Simulation summary

- F-doped Σ5 (310)[001] symmetric tilt grain boundary in bcc W, solute in interstitial positions, 6.3 per nm² of boundary area: r²SCAN (remark: the solute changed the boundary's structure) smallest distance between an fluorine atom and any tungsten atom 2.23 angstrom, QTAIM (Bader) atomic charge of the F solute -0.83 e, solute-induced expansion normal to the boundary (relative to the clean boundary) 0.38 angstrom